* PbSeS (S fraction 0.889) (space group Fm-3m), random solid solution: HSE06 calculated band gap 0.79 eV
* Ga$_{0.75}$In$_{0.25}$TaO$_{4}$ (space group P2/c), random solid solution: HSE06 calculated band gap 5.23 eV
* Sc$_{0.375}$Y$_{0.625}$VO$_{4}$ (space group I4$_{1}$/amd), random solid solution: HSE06 calculated band gap 4.33 eV
* Sc0.9In0.1NbO4 (space group P2/c), random alloy: HSE06 calculated band gap 5.14 eV
* cubic ZrPt$_{3}$: r²SCAN calculated band gap 0.00 eV
* Sc$_{4}$SiS$_{2}$ (space group Cmcm): r²SCAN calculated band gap 0.00 eV
* Zn$_{0.5}$Mn$_{0.5}$Se (space group F-43m), random solid solution: HSE06 calculated band gap 2.69 eV
* AgIn0.367Al0.633O2 (space group R-3m), random alloy: HSE06 calculated band gap 2.33 eV
* TaVO$_{5}$ (space group P4/n): r²SCAN calculated band gap 2.30 eV
* Sr$_{1.5}$Ba$_{1.5}$V$_{2}$O$_{8}$ (space group R-3m), random solid solution: HSE06 calculated band gap 5.33 eV
* Si$_{0.967}$W$_{0.033}$C (space group F-43m), random solid solution: HSE06 calculated band gap 0.59 eV
* Ba$_{4}$S$_{3}$ (space group R-3m): r2SCAN+rVV10 calculated band gap 0.00 eV
* Sr$_{0.75}$Ba$_{0.25}$Gd$_{2}$O$_{4}$ (space group Pnma), random solid solution: HSE06 calculated band gap 4.97 eV
* Cu$_{1.917}$Ag$_{1.083}$AsS$_{4}$ (space group Pmn2$_{1}$), random solid solution: HSE06 calculated band gap 1.04 eV
* BaMo$_{0.35}$W$_{0.65}$O$_{4}$ (space group I4$_{1}$/a), random solid solution: HSE06 calculated band gap 5.72 eV
* Te0.747S0.253 (space group P3121), random alloy: HSE06 calculated band gap 0.66 eV